Calculated properties

With r2SCAN+D3(BJ), we obtain for BSeS [P-1] a bulk modulus K of 15 GPa. Calculations on NaSnPO5 [C2/c] with SevenNet-0+D3(BJ) (machine-learned potential) yield a V/N of 12.2 Å³ per atom.